* orthorhombic YNi₃Tl₂ [Cmmm, No. 65]: PET-OMat-S (machine-learned potential) volume per atom 18.2 A^3/atom
* trigonal TiWP₂ [P3̄m1, No. 164], neutral Tiᵢ, 36 atoms per supercell: DFT (r2SCAN) DOS near E_F (about ±0.4 eV) 0.452 states/eV per atom
* AuSb [Pnma], (010) surface, 7.6 Å film: DFT (PBEsol) surface formation energy 0.66 J m-2
* TiNi2Cu [P4/mmm]: r2SCAN+rVV10 DOS near E_F (about ±0.4 eV) 0.459 states/eV per atom
* monoclinic Mg₃Hf₂TaN₆ [C2/m, No. 12], neutral Oᵢ, 36 atoms per supercell: DFT (r2SCAN) maximum change in position of a host atom 0.395 Å
* SrCaAg [I4mm], (100) surface, 9.5 Å film: DFT (r2SCAN) surface formation energy 0.65 J m-2
* B2 PdCu, Si_Pd, on 1 of 16 sublattice sites: r2SCAN+D3(BJ) DOS near E_F (about ±0.4 eV) 0.493 states/eV per atom
* (112̄0)-oriented rhombohedral Ir₃Co surface [R3̄m, No. 166], 5.4 Å thick film: PBEsol+DMFT maximum long-time d-shell magnetic moment in the paramagnetic phase 1.268 μB, largest instantaneous d-electron local moment 1.784 μB, m*/m_band 1.790
* KBaCoH6 [F-43m], neutral H interstitial, 36-atom cell, from the pure elements: DFT (PBEsol) (remark: doubtful) formation energy E_f 0.98 eV
* tetragonal In₂TiFCl₄ [P4/mmm, No. 123]: DFT (r2SCAN) net magnetic moment μ 0.12 μ_B/atom
* scheelite calcium tungsten oxide, Au_W, on 1 of 8 sublattice sites: HISS (remark: doubtful) calculated largest energy gap near the Fermi level 1.782 eV
* (010)-oriented orthorhombic Mn₆Rh₅Pd surface [Cmmm, No. 65], 6.4 Å thick film: DFT (r2SCAN) surface formation energy 2.05 J m-2
* hexagonal bismuth telluride chloride [P6₃mc, No. 186]: DFT (PBEsol) hole effective mass (harmonic mean over directions) 0.728 mₑ
* LiPF6 [Fm-3m], (001) surface, 14.6 Å film: hybrid DFT (HSE06) CBM depth below vacuum 1.38 eV
* (110)-oriented orthorhombic LaGa₄Al surface [Cmcm, No. 63], 8.6 Å thick film: DFT (LDA) (remark: doubtful: it includes the strain energy of another functional's geometry) surface formation energy 0.82 J m-2
* Zr2TaMoC4 [P1], Sc substituting for Ta, 1 in 4: hybrid DFT (HSE06) energy of substitution -0.21 eV
* tetragonal Pt₃Ag₅ [P4/mmm, No. 123], Mg_Ag (site 2 of 3), on 1 of 20 sublattice sites: hybrid DFT (HSE06) DOS near E_F (about ±0.4 eV) 0.507 states/eV per atom
* monoclinic RbAgO₂ [C2/c, No. 15]: MS-B86bl (remark: doubtful: it includes the strain energy of another functional's geometry) E_f -0.64 eV atom⁻¹
* Hf2SnSSe5 [Cm], sheet, 2 layers: HSE06+D3 CBM depth below vacuum 5.53 eV
* (110)-oriented tetragonal Co₈Al surface [I4/mmm, No. 139], 10.5 Å thick film: DFT (r2SCAN) calculated energy gap 0.00 eV
* Ga6Al2P5Sb3 [R3m], S substituting for P (site 1 of 5), 20% S: DFT (r2SCAN) unit cell dimension a 4.104 Å, lattice parameter c 78.30 Å, mean dopant–neighbour distance over the 4 closest atoms 2.412 Å, relative variation of the volume per atom 1.407 %
* (100)-oriented monoclinic AcHO₂ surface [P2₁/m, No. 11], 13.0 Å thick film: TPSS VBM depth below vacuum 4.41 eV
* hexagonal Pt₃B [P6₃22, No. 182], C_B, on 1 of 6 sublattice sites: WC DOS near E_F (about ±0.4 eV) 0.435 states/eV per atom
* monoclinic ordered Sn₀.₃₇₅Ge₀.₃₇₅Si₀.₂₅ [Pm, No. 6], Tl_Sn (next to 2 Ge, 1 Si and 1 Sn), on 1 of 12 sublattice sites: r2SCAN+D3(BJ)-ATM energy of substitution 1.10 eV
* Be2Hf [P6/mmm], (11-20) surface, 11.3 Å film: DFT (r2SCAN) surface formation energy 2.76 J m-2
* (001)-oriented monoclinic HfPd₂Au₆ surface [C2/m, No. 12], 12.3 Å thick film: TM (remark: doubtful: it includes the strain energy of another functional's geometry) surface formation energy 1.47 J m-2
* orthorhombic Ca₃HfTi₂Ir₃Ga₃ [Imm2, No. 44]: hybrid DFT (HSE06) average distance between Hf and its 8 nearest neighbours 2.851 Å
* rhombohedral MnPdTe₂ [R3m, No. 160]: rVV10 DOS near E_F (about ±0.4 eV) 0.536 states/eV per atom, spin polarization near E_F 24.59 %, highest spin moment of any atom 3.695 μB
* tetragonal ordered SrAg₂Sn₀.₅Ge₁.₅ [P4̄m2, No. 115], neutral Vac_Ge (5-fold site), 30-atom supercell, referenced to the pure elements: DFT (r2SCAN) (remark: doubtful) formation energy E_f 0.97 eV
* (110)-oriented monoclinic Ba₃LaS₄ surface [P2/c, No. 13], 11.1 Å thick film: vdW-DF2 DOS near E_F (about ±0.2 eV) 0.327 states/eV per atom
* monoclinic ordered Sc₀.₂₅In₀.₅Ga₀.₂₅N [Cm, No. 8], Zr_Sc, on 1 of 4 sublattice sites: DFT (r2SCAN) energy of substitution 1.61 eV
* cubic Fe₁₁Si₅ [Pm3̄m, No. 221]: MS2 DOS near E_F (about ±0.4 eV) 0.501 states/eV per atom, spin polarization near E_F 77.79 %, highest spin moment of any atom 2.757 μB